First-principles data

SnTe3 (P4/nmm) / DFT-r2SCAN / computed band-gap energy: 0.00 eV
Ti2HfInN4 (P2/m) / CHGNet 0.3.0 (machine-learned potential) / V/N: 11.0 Å³/atom
ZnCsH3 (Pm-3m) / LAK / D(E) averaged from about 0.2 eV below to about 0.2 eV above EF: 0.062 states/eV per atom
ordered MgSe0.5S0.5 (Pmc21) / DFT-PBEsol / effective mass of electrons: 0.22 m₀